{"compound": "amorphous SiO2 surface with an OH density of 4.1 nm⁻²", "system": "etch step (*O)Si(OH)3 + H2O(g) → *OH + Si(OH)4(g) (H2O breaking the last Si-O back bond, with a neighbouring group of the surface as the proton's relay; once the site has reacted with 1 H2O), at one SiO₄ unit with initial-state Si–O distances of 1.61, 1.62, 1.63 and 1.64 Å, lateral cell area 1.45 nm²", "method": "rev-vdW-DF2//r2SCAN+rVV10", "remark": "r2SCAN+rVV10 missed its lab check on barriers; a higher saddle may lie on the way; one patch of a glass that a learned potential made; one site of one small amorphous model; the surface is metastable, as it has a lower form", "activation energy from the adsorbed state [eV]": 1.31, "overall activation energy with desorption included, taken as the largest climb from any state to a later one [eV]": 1.45}